Q: What does r²SCAN give for orthorhombic Ca2Si in Pnma?
A: The bulk modulus is 39 GPa.

Task: estimate the r2SCAN+U result for Li2Ni2Mo3O12 in #15.
Answer: bulk modulus 66 GPa

Q: What does r2SCAN+rVV10 give for WMoS8 in P1?
A: The bulk modulus is 27 GPa.

Q: What does r²SCAN give for In4(C4H10S)F12·H2O in P1?
A: The bulk modulus is 37 GPa.